Compound, Space group, System, Theory, "QB(Nb, TS) from Bader charge analysis [e]", Nb magnetic moment at the saddle point [μ_B], Transition-state relaxation volume [Å^3], Closest Nb-N contact in the saddle-point configuration [angstrom], Closest Nb-Ti contact in the saddle-point configuration [angstrom]
titanium mononitride, No. 225, Nb_i migration, r²SCAN, 1.18, 0, 27.3, 2.00, 2.23